Simulation summary

r²SCAN run on Cd₄TeS₃ (space group P4̄3m, cubic) finished: elastic shear modulus = 16 GPa, modulus of elasticity in tension = 43 GPa
r²SCAN run on Hf5N4 (space group I4/m) finished: elastic shear modulus = 129 GPa, modulus of elasticity in tension = 329 GPa
r²SCAN run on VSi (space group P213) finished: elastic shear modulus = 85 GPa, modulus of elasticity in tension = 223 GPa
r²SCAN run on Ti₄GeSi₇ (space group I2₁2₁2₁, orthorhombic) finished: elastic shear modulus = 119 GPa, modulus of elasticity in tension = 281 GPa
r²SCAN run on ScAlSi (space group Cmcm, orthorhombic) finished: elastic shear modulus = 73 GPa, modulus of elasticity in tension = 177 GPa
r2SCAN+rVV10 run on Ga₄Bi₃As (space group P4̄3m, cubic) finished: elastic shear modulus = 27 GPa, modulus of elasticity in tension = 69 GPa
r2SCAN+rVV10 run on Sc2ZrTe4 (space group C2/m) finished: elastic shear modulus = 33 GPa, modulus of elasticity in tension = 83 GPa
r²SCAN run on Zn₄SeS₃ (space group I4̄2m, tetragonal) finished: elastic shear modulus = 34 GPa, modulus of elasticity in tension = 89 GPa
r²SCAN run on Ba2CuO2Se (space group P4/mmm) finished: elastic shear modulus = 40 GPa, modulus of elasticity in tension = 101 GPa
r²SCAN run on Pd2TiIn (space group Fm-3m) finished: elastic shear modulus = 32 GPa, modulus of elasticity in tension = 90 GPa
r²SCAN run on TiW₄ (space group C2/m, monoclinic) finished: elastic shear modulus = 109 GPa, modulus of elasticity in tension = 287 GPa
r²SCAN run on Zn₂SnS₄ (space group I4̄, tetragonal) finished: elastic shear modulus = 26 GPa, modulus of elasticity in tension = 65 GPa